Calculations on gaseous Hf(OMe)4(SMe2) (name: (dimethyl sulfide)tetramethoxohafnium) with ωB97X-D3(BJ) yield a stockholder (Hirshfeld) charge on Hf of 0.75 e, a lowest charge on any coordinated methoxy group from Hirshfeld population analysis of -0.25 e, a highest Hirshfeld charge on a methoxy ligand of -0.22 e and a Hirshfeld charge of the dimethyl sulfide ligand of 0.22 e.

Calculations on gaseous Hf(OMe)4(OMe2)⁺ (doublet, rearranged, cation of: (dimethyl ether)tetramethoxohafnium) with ωB97X-D3(BJ) yield a stockholder (Hirshfeld) charge on Hf of 0.85 e and a Hirshfeld ρs(Hf) of 0.01.

Calculations on gaseous Hf(iPr)(NMe2)3 (name: tris(dimethylamido)(isopropyl)hafnium) with ωB97X-D3(BJ) yield a stockholder (Hirshfeld) charge on Hf of 0.68 e, a sum of Hirshfeld atomic charges over the isopropyl group of -0.23 e and a Hirshfeld fragment charge of each dimethylamide ligand of -0.15 e.

Calculations on gaseous Hf(NMe2)3(OAc)⁺ (doublet, cation of: (acetato)tris(dimethylamido)hafnium) with ωB97X-D3(BJ) yield a stockholder (Hirshfeld) charge on Hf of 0.76 e, a minimum q_Hirshfeld among the NMe₂ ligands of -0.01 e, a most positive Hirshfeld partial charge on a single N(CH3)2 ligand of 0.36 e, a Hirshfeld charge of the OAc ligand of -0.10 e, a Hirshfeld ρs(Hf) of -0.01 and a lowest Hirshfeld spin population (Nα − Nβ) of one dimethylamido ligand of 0.04.